First-principles data

At the PBEsol level, MgFeGe (space group P4/nmm, tetragonal) shows a bulk elastic modulus of 97 GPa. At the r²SCAN level, Sr2Al2SiO7 (space group P21) shows a bulk elastic modulus of 106 GPa.